{"formula": "Sr₂Au₃Ga", "sg": "Pmm2, No. 25", "case": "neutral Au vacancy (VAu) (next to 1 Au and 2 Ga), 24-atom cell", "xc": "rev-vdW-DF2", "D(E) averaged from about 0.4 eV below to about 0.4 eV above E_F [states/eV per atom]": 0.516}
{"formula": "In₈PAs₃Sb₄", "sg": "Cm, No. 8", "case": "Te-for-Sb substitution (TeSb) (site 2 of 4), 1 in 12", "xc": "MS0", "remark": "doubtful: it includes the strain energy of another functional's geometry", "substitution energy [eV]": -0.1}
{"formula": "Y₈SiBi₃Te₄", "sg": "R3̄m, No. 166", "case": "neutral Te vacancy (VTe) (site 1 of 2), 32-atom cell", "xc": "MS1", "D(E) averaged from about 0.4 eV below to about 0.4 eV above E_F [states/eV per atom]": 0.427}
{"formula": "Mg₅Bi", "case": "(101̄0) surface slab, about 8 Å thick ({11-20} on the underlying hexagonal axes), with Al for the outermost Mg", "xc": "HSEsol", "remark": "doubtful", "D(E) averaged from about 0.2 eV below to about 0.2 eV above E_F [states/eV per atom]": 0.258}
{"formula": "ilmenite-type CaSnO₃", "case": "Ru-for-Sn substitution (RuSn), 1 in 8", "xc": "DFT (PBEsol)", "cell spin magnetic moment [Bohr magnetons]": 2, "max. atomic spin moment m_s [Bohr magnetons]": 1.230}
{"formula": "(100)-oriented ScCo₂BSi surface", "sg": "I4mm, No. 107", "case": "3.6 Å film", "xc": "vdW-DF2", "calculated VBM–CBM gap [eV]": 0.0}
{"formula": "Mg₃Zn₁₈S₉P₂Te₁₀", "sg": "P1, No. 1", "case": "middle pair", "xc": "DFT (PBEsol)", "calculated max. energy gap near E_F [eV]": 0.934, "calculated occupied-unoccupied gap [eV]": 0.000}
{"formula": "CoIrIn4", "sg": "I422", "xc": "PBEsol+DMFT", "max. long-lived d moment (PM state) [Bohr magnetons]": 0.387, "largest unscreened (instantaneous) d-shell local moment [Bohr magnetons]": 1.440, "ratio of the quasiparticle effective mass to the band mass": 1.363}
{"formula": "BPSe₄", "sg": "I4̄, No. 82", "case": "neutral H at an interstitial site (Hᵢ), 30-atom cell, from the pure elements", "xc": "PBEsol+D3(BJ)", "remark": "doubtful: it includes the strain energy of another functional's geometry", "formation enthalpy [eV]": 0.8}
{"formula": "GdAl₂Si₂", "sg": "P3̄m1, No. 164", "case": "neutral Al vacancy (VAl), 30-atom cell, from the pure elements", "xc": "DFT (PBEsol)", "formation enthalpy [eV]": 1.2}
{"formula": "TiMo2Se6", "sg": "P3m1", "case": "Te substituting for Se (site 6 of 6), 1 in 24", "xc": "HISS", "remark": "doubtful: the average over energy may be far from the value at the Fermi level itself, and can even change the other way", "D(E) averaged from about 0.4 eV below to about 0.4 eV above E_F [states/eV per atom]": 0.073}
{"formula": "Mn₂Pt₆Ni", "sg": "Fmmm, No. 69", "xc": "MACE-MPA-0 (machine-learned potential)", "remark": "not the ground state", "incompressibility [GPa]": 215}